First-principles data

| compound | space group | functional | remark | E_mix (ref. ZrNbSn2Te8 and ZrNbSn2Se8, both Pm) [meV per atom] |
|---|---|---|---|---|
| ZrNbSn2Te2Se6 | Pm | MACE-MPA-0 (machine-learned potential) | doubtful: it includes the strain energy of another functional's geometry | 3.587 |